Computed values

r2SCAN0 run on Cs3RbGa4S8 (space group C2) (remark: doubtful: it includes the strain energy of another functional's geometry) finished: formation energy referenced to the C2/c phases of CsGaS2 and RbGaS2 = 1.903 meV per atom
r2SCAN0 run on CsRbGa2S4 (space group C2) (remark: doubtful: it includes the strain energy of another functional's geometry) finished: formation energy referenced to the C2/c phases of CsGaS2 and RbGaS2 = 3.809 meV per atom